Calculated properties

1. monoclinic hafnium oxide, nickel interstitial (Niᵢ), charge +1, spin 1/2, about Ci symmetry, nucleus: Ni with 4 O at 1.98 to 1.99 Å and 2 Hf at 2.47 to 2.48 Å, part of the defect and with the most spin: r2SCAN on HSE06 geometries (remark: not checked against measurements) nickel-61 quadrupolar coupling constant C_Q -14.7 MHz
2. beta-gallium oxide (C2/m), nickel incorporated on the gallium sublattice (NiGa), charge 0, spin 1/2, on the Ga site with 6 O at a mean 2.00 Å, about C1 symmetry, nucleus: Ni with 6 O at 1.89 to 2.12 Å, part of the defect and with the most spin: PBEsol on HSE06 geometries (remark: not checked against measurements) nickel-61 quadrupolar coupling constant C_Q -43.8 MHz